Calculated properties

Within HSE06 at r2SCAN's lattice, the (N_O–V_O) defect complex in hafnium(IV) silicate (space group I4_1/amd, tetragonal) (charge +2, Cs symmetry) is found to have a bond length N-Si (at the defect) of 1.765 Å.

Within r2SCAN+rVV10, a surface N atom (bonded to 2 Si, and to In of the adsorbate; level with the adsorbate-free surface's top heavy atom; one of 2 alike) beside reacted InMe3 (split into CH3In (on N) and 2 × CH3 (on Si)) on bare (10-10) β-Si3N4 (coverage 0.76 per nm²) (remark: other products may be lower) is found to have a bond length N-Si of 1.69 Å and a bond length N-In (to the adsorbate) of 2.09 Å.